DFT results

DFT (r2SCAN) gives a complex of a Cd-for-Ga substitution and a Sn-for-Ga substitution in gallium(III) nitride a lowest calculated energy vs. the NN pair (charge 0, separation 4.5 Å) of 0.11 eV.

r²SCAN with HSE06 band edges predicts that a Bi-site vacancy in YBiO$_4$ in P2/c has a number of unpaired electrons per defect of charge +3 of 0.00, a number of unpaired electrons per defect of charge +2 of 1, a number of unpaired electrons per defect of charge +1 of 0.00 and a number of unpaired electrons per defect of charge 0 of 1.

DFT (r2SCAN) gives a complex of an O-for-C substitution and a P-for-Si substitution in 4H-silicon carbide a lowest calculated energy vs. the NN pair (charge +3, separation 3.61 Å) of -0.84 eV.

DFT (r2SCAN) gives vacancy-mediated Br self-diffusion in rocksalt lithium bromide (q = +1) a migration energy for a single jump over the shortest distance (3.87 Å) of 0.72 eV.

DFT (r2SCAN) predicts that the (101) face of Cu$_3$FeS$_4$ in I-42m (top layer Cu, then S, Cu, S and Fe) has a vacuum work function of 5.69 eV.

DD-RSH-CAM predicts that P vacancy in Mg3P2 in Ia-3 (site 8a at 0 0 0) has a transition level ε(-/0) measured from the VBM of 2.54 eV and a transition level ε(-/0) measured down from the CBM of 0.03 eV.

r²SCAN+rVV10 with HSE06 band edges predicts that a S-on-W antisite defect in 2H-tungsten disulphide in P6$_3$/mmc has a transition level ε(-/0) measured from the VBM of 0.88 eV, a transition level ε(-/0) measured down from the CBM of 0.70 eV, a transition level ε(2-/-) measured from the VBM of 1.54 eV and a transition level ε(2-/-) measured down from the CBM of 0.03 eV.

r²SCAN with HSE06 band edges predicts that an Y-site vacancy in YTa$_3$O$_9$ in P2$_1$/m (remark: By its imaginary polar vibration the perfect crystal would distort at 0 K, and these numbers are for the undistorted form) has a number of unpaired electrons per defect of charge +1 of 2 and a number of unpaired electrons per defect of charge -3 of 0.00.

DFT (r2SCAN) gives the (01-18) face of YRh$_4$Ga$_2$Al in R-3m (top layer Rh, then YRh$_2$Ga$_2$Al) a vacuum work function of 4.18 eV.

hybrid DFT (HSE06) predicts that a Zn-on-Se antisite defect in MgZnSe$_2$ in I-42d has a transition level ε(2+/4+) measured from the VBM of 0.28 eV, a transition level ε(2+/4+) measured down from the CBM of 2.78 eV, a transition level ε(+/2+) measured from the VBM of 1.74 eV, a transition level ε(+/2+) measured down from the CBM of 1.32 eV, a transition level ε(0/+) measured from the VBM of 1.82 eV and a transition level ε(0/+) measured down from the CBM of 1.24 eV.

hybrid DFT (HSE06) predicts that the (100) face of Cu$_2$CdSiSe$_2$S$_2$ in C2 (top layer half a layer of Cu, then SeS, from the bulk band edges) has an ionisation energy of 5.45 eV.

hybrid DFT (HSE06) predicts that interstitial Ca ($\mathrm{Ca_{i}}$) diffusion in ordered crystalline IGZO in P2/m (q = +2) has a migration barrier along [0 1 0] of 1.44 eV.